{"formula": "amorphous In-Ga-Zn oxide (In:Ga:Zn = 1:3:2)", "case": "O atom (bonded to 2 In and 1 Ga at 1.87 to 2.48 Å), defect-free, quenched sample 1", "xc": "r²SCAN", "remark": "such values missed their lab check; a learned potential made the glass", "¹⁷O quadrupole coupling constant (C_Q) [MHz]": 5.04, "asymmetry η_Q of the quadrupole coupling tensor": 0.44}
{"formula": "amorphous mixed oxide of indium, gallium and zinc in the atomic proportions 3:1:2", "case": "O atom (bonded to 2 In and 1 Zn at 1.91 to 2.11 Å), melt-quench model no. 5, without defects", "xc": "r²SCAN", "remark": "such values missed their lab check; a learned potential made the glass", "¹⁷O quadrupole coupling constant (C_Q) [MHz]": 5.56, "asymmetry η_Q of the quadrupole coupling tensor": 0.29}
{"formula": "(201)[010] symmetric tilt grain boundary in C11b WSi2", "xc": "r²SCAN", "remark": "a lower structure may exist", "minimum Si–Si separation [Å]": 2.38, "minimum Si-W distance [Å]": 2.51, "minimum W–W separation [Å]": 2.52}
{"formula": "methylated amorphous SiO2 (a model of SiOCH), with 2.8 Si-CH3 and 1.4 OH per nm²", "case": "reaction O-H* + SiMe3(NHSiMe3) → O-SiMe3* + SiMe3(NH2) (SiMe3(NHSiMe3) = hexamethyldisilazane), 1.45 nm² cell", "xc": "r²SCAN+rVV10", "remark": "one patch of a glass that a learned potential made; the slab may have a lower form", "q_B(reacting O, TS) from Bader charge analysis [e]": -1.61, "q_B(reacting H, TS) from Bader charge analysis [e]": 0.49, "q_B(reacting Si, TS) from Bader charge analysis [e]": 2.99, "q_B(reacting N, TS) from Bader charge analysis [e]": -1.72}
{"formula": "alpha-TeO2", "sg": "P41212", "case": "Mo on Te's site, with the pure elements as reservoirs", "xc": "HSE06", "remark": "a hybrid suits this metal reservoir poorly; not checked against measurements", "formation energy with the Fermi level at midgap [eV]": -1.42, "most stable charge state with the Fermi level at midgap [e]": 0.00, "formation energy in the +2 charge state with the Fermi level at the valence band maximum [eV]": -5.52, "formation energy in the 0 charge state with the Fermi level at the valence band maximum [eV]": -1.42, "formation energy in the -1 charge state with the Fermi level at the valence band maximum [eV]": 1.17, "formation energy in the -2 charge state with the Fermi level at the valence band maximum [eV]": 4.39}
{"formula": "wurtzite InN", "sg": "#186", "case": "point defect W_In, using elemental reference phases for the atomic chemical potentials", "xc": "HSE06", "remark": "an unsure finite-size correction; a hybrid suits this metal reservoir poorly; not checked against measurements", "formation energy with the Fermi level at midgap [eV]": -3.39, "most stable charge state with the Fermi level at midgap [e]": 3, "formation energy in the +3 charge state with the Fermi level at the valence band maximum [eV]": -4.41}
{"formula": "P in place of one Si atom in the top plane of the Si-terminated hexagonal MoSi2(10-11) surface", "xc": "r²SCAN+rVV10 on rescaled rev-vdW-DF2 geometries", "remark": "the same calculation in rev-vdW-DF2 missed its lab check on pure metals", "P-on-Si defect formation energy E_f (chemical potentials: gas-phase PH3 − 3/2 H2 for P, elemental solid for Si) [eV]": -0.93, "E_seg (vs. equivalent site 4.5 Å deep, negative when this site is preferred) [eV]": -1.07}
{"formula": "elementary step *H2O + *O → 2 *OH over Co(0001)", "xc": "rev-vdW-DF2", "remark": "not checked against measurements", "ΔE_rxn (species adsorbed separately) [eV]": -0.37}
{"formula": "interstitial carbon impurity in an asymmetric Σ75 coincidence boundary of fcc rhodium, (3 -4 0)/(2 -11 10), 52.2°", "case": "site ranked 17 of 141 by stability with a machine-learned interatomic potential (1 = most stable), 0.92 solute atoms/nm²", "xc": "r²SCAN", "remark": "not checked against measurements", "segregation energy relative to the most stable bulk Rh site (negative = bound) [eV]": -0.61}
{"formula": "organosilicate glass (SiCOH) with two methyl groups to three Si (modelled as Si27C18O45H54)", "case": "reaction Si-O + HCl → Si-Cl + H-O of one molecule with one Si-O bond, at one 1.62 Å bond picked as typical, with the attacked Si bonded to 4 O, and the leaving O to 2 Si at an angle of 145° to the bond", "xc": "r²SCAN+rVV10", "remark": "not checked against measurements; the glass is a bond-switching model", "pre-reactive complex energy relative to the separated reactants (free molecule and empty glass) [eV]": -0.40}
{"formula": "gaseous AuMe2(PMe3)", "case": "name: dimethyl(trimethylphosphine)gold", "xc": "ωB97X-D3(BJ)", "highest Hirshfeld spin population on one methyl ligand": 0.44, "Hirshfeld spin population of coordinated trimethylphosphine": 0.07}
{"formula": "cyclic C(CH2CH3)(SiH)CHCHCHCH adsorbed on Si-terminated NiSi2(111)", "xc": "rev-vdW-DF2", "remark": "this method missed its lab check", "formation energy w.r.t. CH4(g) + SiH4(g) + H2(g) [eV]": 5.89}
{"formula": "splitting of Al(C2H5)3Cl* into Al(C2H5)2Cl* and C2H5* on the Al3Ti(110) surface with aluminum as the outermost layer", "xc": "RPBE//rev-vdW-DF2", "remark": "an earlier saddle may be higher; only an estimate, as no saddle converged; further bonds break past the saddle", "barrier height from the adsorbed reactant to the transition state [eV]": 0.39}
{"formula": "4H-SiC", "case": "point defect Cr_Si, at the k site of Si, total magnetic moment 2 μ_B for q = 0 and 3 μ_B for q = -1", "xc": "r²SCAN", "remark": "such barriers missed their lab check, and real ones can be far lower", "Marcus barrier for conduction-band electron capture by the 0 charge state [eV]": 0.00}
{"formula": "gas-phase dissociative ionization e⁻ + MoCl3(NMe2) → MoCl3 + NMe2⁺ + 2 e⁻", "xc": "B2GP-PLYP-D3(BJ)//ωB97X-D3(BJ)", "remark": "not checked against measurements; a ground state's spin is unsure; the ion is taken intact, though it has a lower isomer", "E_th (thermochemical, 0 K) [eV]": 11.89}
{"formula": "amorphous ZrO2 between Pt(111) electrodes", "case": "model's 11 Pt atoms bonded to nine Pt and one O in the electrode in a stack", "xc": "PBEsol on r²SCAN geometries", "remark": "atoms' shifts narrowly missed their lab check; one small model of the interface", "average Pt 4f core-level shift in the initial-state approximation, relative to the mean binding energy inside the electrode [eV]": 0.02, "lowest Pt 4f binding energy shift in the initial-state approximation, relative to the average binding energy in the electrode interior [eV]": -0.12, "maximum initial-state contribution to the Pt 4f binding-energy shift, measured from the mean line inside the electrode [eV]": 0.21}
{"formula": "reaction chain-C6* → CCCC* + C2* on Si-terminated MnP-type RhSi(011) (axes b < a < c)", "case": "chain-C6: a chain of bare carbon atoms", "xc": "RPBE//rev-vdW-DF2", "remark": "not checked against measurements", "ΔE_rxn (species adsorbed separately) [eV]": 0.68}
{"formula": "pseudomorphic Cu monolayer on W(110)", "xc": "PBEsol", "remark": "the added element's arrangement is assumed", "work function Φ [eV]": 4.53}
{"formula": "isolated neutral Cd–Tl atom pair", "case": "lowest-lying state found, central collision (b = 0), energy in the centre-of-mass frame", "xc": "scalar-relativistic ωB97M-V", "remark": "not checked against measurements", "distance of closest approach at 300 eV [Å]": 1.023, "distance of closest approach at 1000 eV [Å]": 0.765, "distance of closest approach at 3000 eV [Å]": 0.562}
{"formula": "diamond cubic Si", "sg": "#227", "case": "(Fe_i–B_Si) defect complex, defect charge 0, point group C3v", "xc": "r²SCAN", "remark": "further local modes may be missing", "average distance between the defect B and its 4 neighbouring Si atoms in a supercell of 64 lattice sites sampled at a single k-point [Å]": 2.116, "total spin moment m_spin [μB]": 3}
{"formula": "amorphous mixed oxide of indium, gallium and zinc in the atomic proportions 3:1:1", "case": "Zn atom (bonded to 5 O; 3.86 Å from the defect) at an O vacancy (charge 0; the missing O was bonded to 3 In and 1 Ga; nearest metals In at 1.7 Å, Ga at 1.7 Å, In at 2.6 Å, In at 2.8 Å and In at 3.5 Å)", "xc": "r²SCAN", "remark": "such values missed their lab check; a learned potential made the glass", "nuclear quadrupole coupling constant C_Q of ⁶⁷Zn [MHz]": -24.7, "asymmetry η_Q of the quadrupole coupling tensor": 0.72}
{"formula": "amorphous mixed oxide of indium, gallium and zinc in the atomic proportions 3:2:1", "case": "O atom (bonded to 2 In and 1 Ga; 3.21 Å from the defect) at interstitial H (charge -1; as a hydroxyl; nearest metals Ga at 2.4 Å, In at 2.8 Å, In at 2.9 Å, In at 3.1 Å and Ga at 3.1 Å)", "xc": "r²SCAN", "remark": "not checked against measurements; a learned potential made the glass; metals trap two of the electrons, and in HSE06 such forms are almost never as stable as charge +1; includes a lasting rearrangement of the glass; without the cell's charged background, about 0.2 eV higher per unit of positive charge; with the core hole its sign may differ", "initial-state O 1s core-level binding energy shift relative to the O average in the defect-free film [eV]": 0.05, "initial-state O 1s core-level shift (CLS) from the same atom's binding energy in the pristine structure [eV]": 0.00}
{"formula": "clean m-HfO2(001)", "case": "etch step *HfCl + HCl(g) → *HfCl-Cl + H (on 1 O) (HCl splitting its H-Cl bond; once the site has reacted with 1 HCl), cell area 1.06 nm²", "xc": "rev-vdW-DF2//r²SCAN+rVV10", "remark": "not checked against measurements; the surface is metastable, as it has a lower form", "barrier height measured from the adsorbed state [eV]": 0.09, "TS energy relative to separated reactants [eV]": -0.12, "reverse activation energy [eV]": 0.75, "overall activation barrier (maximum energy increase from any state to a subsequent one) [eV]": 0.09}
{"formula": "the gas-phase dissociative ionization e⁻ + NMe2 → MeN=CH2 + H⁺ + 2 e⁻", "case": "parent molecule: dimethylaminyl radical", "xc": "r²SCAN-D4//ωB97X-D3(BJ)", "remark": "not checked against measurements", "E_th (thermochemical, 0 K) [eV]": 15.26}